Computed values

r²SCAN gives a Zn atom (bonded to 4 O; 2.74 Å from the defect) at interstitial H (charge +1; as a hydroxyl; nearest metals In at 2.6 Å, Zn at 2.7 Å, Zn at 2.7 Å, Zn at 2.7 Å and Ga at 3.3 Å) in low-density amorphous structure of InGaZnO4 at 5.24 grams per cubic centimetre (remark: not checked against measurements; a learned potential made the glass; without the cell's charged background, about 0.2 eV higher per unit of positive charge; with the core hole its sign may differ) an initial-state Zn 1s binding-energy shift (relative to its element's mean in the defect-free film) of -0.02 eV and an initial-state Zn 1s binding-energy shift (relative to the same atom without the defect) of 0.21 eV.
transition-state theory on rev-vdW-DF2//r²SCAN+rVV10 gives the reaction MoCl5 → MoCl4* + Cl* at a full inhibitor layer of hexanethiol (bound by HexSH + OH* → C6H13S* + H2O; 4.5 per nm²), less one molecule per cell, on a-Al2O3 with a surface OH coverage of 7.2 per nm² (1.11 nm² slab cell, gas phase at 10 Pa) (remark: not checked against measurements; one patch of a glass that a learned potential made; the slab has a lower form; the top may be a constrained point on the way into the layer; with estimated vibrations) a log10 of the rate constant of the reaction from the adsorbed state in s⁻¹ (400 °C) of 4.3.
rev-vdW-DF2 gives the reaction CH3C(CH)O* + O* → CH3C(C)O* + OH* on Ni(111) (remark: this method missed its lab check) an activation barrier from the separately adsorbed reactants of 1.28 eV.
RPBE//rev-vdW-DF2 gives the reaction 3 IrCp(CO)2(g) + 5 SiH4(g) → Ir3Si5(s) + 3 CpH(g) + 6 CO(g) + 17/2 H2(g) (remark: this method missed its lab check, putting depositions too far uphill) an electronic reaction energy of -1.11 eV, a reaction free energy with each gas at 1 bar (200 °C) of -6.98 eV, a reaction free energy with each gas at 1 bar (300 °C) of -8.11 eV and a reaction free energy with each gas at 1 bar (400 °C) of -9.25 eV.
detailed balance with unit sticking on RPBE//rev-vdW-DF2 gives TiF4 adspecies on the Al termination of Al3Ti(110) (remark: the same calculation in rev-vdW-DF2 missed its lab check on binding energies) a log10 of the desorption rate constant in s⁻¹ (200 °C) of 5.1, a log10 of the desorption rate constant in s⁻¹ (300 °C) of 7.2 and a log10 of the desorption rate constant in s⁻¹ (400 °C) of 8.7.
ωB97M-V//ωB97X-D3(BJ) gives gaseous SnH2Ph (name: dihydrido(phenyl)tin) (remark: not checked against measurements) a vertical ionization energy of 7.52 eV, an adiabatic ionization energy of 6.74 eV, a vertical electron affinity of 1.37 eV, an adiabatic electron affinity of 1.99 eV and an anion vertical detachment energy of 2.49 eV.
one-shot HSE06 on r²SCAN+rVV10 orbitals and geometries predicts that a free-standing Hf0.5Zr0.5O2 slab (parent phase: polar orthorhombic Pca21, orientation: (001), cation layers: 2) ([001] polar axis, Hf and Zr on alternating atomic planes, adsorption of 2 H2O per face plus transfer of 1 H⁺ from the positive to the negative face in each 26 Å² cell) (remark: not checked against measurements) has a surface energy (mean of both faces, relative to the crystal and free H2O at 0 K) of -0.1 J/m², an energy relative to the bulk monoclinic (P21/c) phase and free H2O at 0 K of -11.3 meV per cation and an energy of the crystal that it was cut from relative to the bulk monoclinic (P21/c) phase of 66.7 meV per cation.
r²SCAN ΔSCF predicts that F on O's site next to a vacancy of O in wurtzite ZnO (P63mc) (charge +1, atom: F with 4 Zn at 2.14 to 2.32 Å, part of the defect) (remark: such values missed their lab check, which had only other elements) has a core-level F 1s binding-energy shift (relative to F on O's site at charge +1) of -0.19 eV, an initial-state part of the F 1s shift (relative to F on O's site at charge +1) of -0.14 eV and a final-state (screening) part of the F 1s shift (relative to F on O's site at charge +1) of -0.05 eV.
HSE gives W on Se's site in free-standing monolayer WSe2 (2H) under 2% biaxial tension (remark: not checked against measurements) a formation energy when neutral (from bcc W and solid Se) of 6.32 eV, a formation energy when neutral (W-rich) of 5.36 eV and a formation energy when neutral (Se-rich) of 8.22 eV.
r²SCAN+rVV10 gives the reaction HfCp(NMe2)3 → C11H22HfN3* + H* (by C-H scission; HfCp(NMe2)3 = (cyclopentadienyl)tris(dimethylamido)hafnium) at a full inhibitor layer of ethanol (bound by EtOH → C2H5O* + ½ H2; 5.7 per nm²) on clean Ru(0001) (lateral cell area: 1.57 nm²) (remark: an unconfirmed saddle; the inhibitors move aside, over an unknown barrier) a Bader charge of the reacting Ru atom at the transition state of 0.06 e, a Bader charge of the reacting C atom at the transition state of 0.39 e and a Bader charge of the reacting H atom at the transition state of -0.18 e.
rev-vdW-DF2 gives WOF adsorbed on Si-terminated tetragonal WSi2(112) a shortest bond from adsorbate W to surface Si of 2.52 Å, a shortest bond from adsorbate W to surface W of 3.21 Å, a shortest bond from adsorbate O to surface Si of 1.68 Å, a W-F bond length within the adsorbate of 1.89 Å and a W-O bond length within the adsorbate of 1.95 Å.
DLPNO-CCSD(T)/CBS//B3LYP-D4 plus ωB97M-V/SMD solvation gives the aqueous cleavage of the Si-H bond of SiH(SiH3)2-H (a cluster model of silicon) by F⁻ with NH4⁺ (associative reaction path, 1 M etchant as a preformed complex, 3 added explicit waters) (remark: this method missed its lab check) a Gibbs energy barrier at 25 °C (largest rise from the reactants or any minimum reached first) of 108.0 kJ/mol and a log10 of the Eyring rate per bond in s⁻¹ (25 °C, 1 mol/L of preassociated etchant) of -6.1.